DFT results

ordered W<sub>0.25</sub>Mo<sub>0.75</sub> (P4/mmm, #123) was studied in GGA-PBEsol, where its computed bandgap energy equals 0.00 eV.

TaRhRu<sub>2</sub> (P4/mmm, #123) was studied in GGA-PBEsol, where its formation energy per atom equals -0.33 eV/atom.